{"compound": "additional Co atom in carbon-doped oxide (SiCOH) with one methyl per Si atom", "system": "charge +2, mean over cells' lowest sites", "method": "DFT-r2SCAN", "remark": "this method missed its lab check; the glass is a bond-switching model", "nearest-neighbor distance of Co [Å]": 2.01}